Simulation summary

Compound	Symmetry	System	Theory	Result
RhRu15Si16H	I4mm	non-spin-polarized	r2SCAN meta-GGA	volume 12.2 Å³/atom
MoCu2O6	P42/mnm	non-spin-polarized	r2SCAN+U	formation energy -1.08 eV/atom
Ca10As2S7	P21/c	-	r2SCANh	calculated band gap 1.94 eV
TiGeO4	Cmcm	-	r2SCAN meta-GGA	formation energy -2.44 eV/atom